Calculated properties

tetragonal Sc$_5$HfRh$_4$ (P4/mmm, tetragonal) by r²SCAN => average Bader volume per Sc atom 10.8 Å3, average Bader volume per Hf atom 29.7 Å3, average Bader volume per Rh atom 23.8 Å3
HfRu4Al3 (Pmmm) by r²SCAN => average Bader volume per Hf atom 11.6 Å3, average Bader volume per Ru atom 21.2 Å3, average Bader volume per Al atom 5.7 Å3
orthorhombic YPtZn$_2$Ga (Imm2, orthorhombic) by r²SCAN => average Bader volume per Y atom 15.7 Å3, average Bader volume per Pt atom 25.6 Å3, average Bader volume per Zn atom 16.3 Å3, average Bader volume per Ga atom 16.8 Å3
MgPt2Zn2Ga2 (R-3m) by r²SCAN => average Bader volume per Mg atom 5.4 Å3, average Bader volume per Pt atom 24.3 Å3, average Bader volume per Zn atom 13.7 Å3, average Bader volume per Ga atom 14.9 Å3